Calculated properties

1. Ta2W2C3Si in C2/m, (010) surface, 6.1 Å film: HSE12s vacuum work function 4.65 eV
2. Nb₄V₂C₃ in No. 157, (101̄0) slab, t_film = 13.7 Å: DFT-r2SCAN electronic density of states near the Fermi level (within about 0.2 eV) 0.565 states/eV per atom
3. TaMnB4 in P6/mmm, neutral B vacancy, 48-atom cell: r2SCAN+rVV10 electronic density of states near the Fermi level (within about 0.4 eV) 0.248 states/eV per atom, spin polarisation of the electronic states near the Fermi level 4.66 %, largest local magnetic moment (spin contribution) 3.011 μB
4. CeNi2As2 in P4/nmm, (100) surface, 8.3 Å film: DFT-HSE06 electronic density of states near the Fermi level (within about 0.2 eV) 0.510 states/eV per atom
5. Nb₂CSe₂, two-dimensional (2D) nanosheet: DFT-HSE06 electronic density of states near the Fermi level (within about 0.4 eV) 0.181 states/eV per atom
6. Ag4Al3 in R3m, neutral Ag vacancy (site 4 of 4), 28-atom cell, Al-rich: DFT-r2SCAN formation energy E_f 0.82 eV
7. YMnAu4 in P4/mmm: MACE-MPA-0 (machine-learned potential) elastic stiffness c44 32.22 GPa, Poisson's ratio (Hill) 0.355
8. VCr₇C₄O₄ in No. 8: PBEsol+DMFT maximum long-time d-shell magnetic moment in the paramagnetic phase 1.228 μB, largest equal-time local magnetic moment of any d shell 2.255 μB, effective mass enhancement 2.166
9. PbSe2 in I4/mcm, Na substituting for Pb, 1 in 8: DFT-r2SCAN lattice constant a 6.417 Å, c-axis length 7.865 Å, average distance from the dopant site to its 8 nearest neighbors 3.178 Å, volumetric strain based on volume per atom -1.075 %
10. zinc-blende BP in F-43m, (110) surface, 9.6 Å film: DFT-HSE06 calculated band-gap energy 1.28 eV; vs observed: bulk BP (F-43m): band gap = 2.0 eV (298 K)
11. CsKZnSn in No. 40, neutral vacant Cs site (Va_{Cs}), supercell of 32 atoms: DFT-r2SCAN mean outward displacement of first-shell atoms from the defect site -0.305 Å, maximum change in position of a host atom 2.843 Å
12. Pd2Cu in I4/mmm, (101) surface, 13.2 Å film: DFT-PBEsol vacuum work function 4.89 eV